Computed values

r²SCAN gives neutral H in an interstitial position (Hᵢ) in LuO₇ScSi₂ (space group C2) (calculated in a cell of 33 atoms) a max. atomic spin moment ms of 0.287 Bohr magnetons. PBE gives a neutral Mg vacancy in wurtzite MgTe (space group P63mc) (under -0.75% of biaxial strain in the (0001) plane, 36-atom cell) a max. atomic spin moment ms of 0.200 Bohr magnetons. PBE gives CuNa₂O₈W₂ (space group P-1) (remark: doubtful) a max. atomic spin moment ms of 0.601 Bohr magnetons. r²SCAN predicts that a neutral Th-on-Na antisite in Na2ThF6 (space group P-62m) (27-atom cell) (remark: doubtful) has a max. atomic spin moment ms of 0.500 Bohr magnetons.